Simulation summary

Al5GaO9 (Cc) by r²SCAN => total magnetic moment per atom 0.0 μB/atom
Ti29N35 (I4/m) by r²SCAN => total magnetic moment per atom 0.0 μB/atom
CdZnSn2O6 (Pmc21) by r²SCAN => total magnetic moment per atom 0.0 μB/atom
HgCuCsSiS4 (I212121) by HSEsol => total magnetic moment per atom 0.0 μB/atom
BaAgIn4 (Cmcm) by r²SCAN => total magnetic moment per atom 0.0 μB/atom
Al3Mg8Cu4SiSe16 (Cmm2) by r²SCANh => total magnetic moment per atom 0.0 μB/atom
rubidium iodate (R3m) by r²SCAN => total magnetic moment per atom 0.0 μB/atom
AlMg2SrN3 (Pbca) by r²SCAN => total magnetic moment per atom 0.0 μB/atom
CsPd2AlGe (P4/nmm) by PBEsol => total magnetic moment per atom 0.0 μB/atom
AlCu3LiSbO6 (P312) by r²SCAN => total magnetic moment per atom 0.0 μB/atom
Nb6Li5KO12 (P31m) by r²SCAN => total magnetic moment per atom 0.0 μB/atom
Ni16Y6Ge7 (Fm-3m) by r²SCAN => total magnetic moment per atom 0.0 μB/atom
Rh2Pd2CsO8 (Cmcm) by r²SCAN (remark: the magnetic order is undecided) => total magnetic moment per atom 0.1 μB/atom
GaCu3Ni12V4 (P21/m) by r²SCAN (remark: the magnetic order is undecided) => total magnetic moment per atom 0.0 μB/atom
InV3O9 (P-6c2) by r²SCAN => total magnetic moment per atom 0.0 μB/atom
Sn3Yb9Na2O4 (Cmmm) by r²SCAN+rVV10 (remark: the magnetic order is undecided) => total magnetic moment per atom 0.0 μB/atom
WBS4 (P21) by r²SCAN+rVV10 => total magnetic moment per atom 0.0 μB/atom
SnSiO4 (Cmcm) by PBEsol => total magnetic moment per atom 0.0 μB/atom
Cr5Ga4Se12 (P2/m) by r²SCAN+rVV10 (remark: the magnetic order is undecided) => total magnetic moment per atom 0.9 μB/atom
AlGaZn4As2Se4 (Pm) by r²SCAN => total magnetic moment per atom 0.0 μB/atom
Ba7Hf4O17 (P21/c) by r²SCAN+rVV10 => total magnetic moment per atom 0.0 μB/atom
Hf5Pa3Sr2N10 (C2/m) by r²SCAN => total magnetic moment per atom 0.0 μB/atom
IrTaB (Pnma) by r²SCAN => total magnetic moment per atom 0.0 μB/atom
InScRb2O4 (P-3m1) by HSE06 => total magnetic moment per atom 0.0 μB/atom
Au5Ag6Pt19B4 (P31m) by r²SCAN => total magnetic moment per atom 0.0 μB/atom
cesium oxide (P63/mmc) by HSE06+D3 => total magnetic moment per atom 0.0 μB/atom
Zn12Ni34N11 (P4/mmm) by r²SCAN => total magnetic moment per atom 0.0 μB/atom
Ta7EuO19 (P321) by r²SCAN (remark: the magnetic order is undecided) => total magnetic moment per atom 0.2 μB/atom
YSbO3 (R-3) by r²SCAN+rVV10 => total magnetic moment per atom 0.0 μB/atom
W6O17 (P2/m) by r²SCAN => total magnetic moment per atom 0.0 μB/atom
copper vanadium selenide (Pmn21) by r²SCAN => total magnetic moment per atom 0.0 μB/atom
Au2Pt6PdNb3 (Cm) by r²SCAN => total magnetic moment per atom 0.0 μB/atom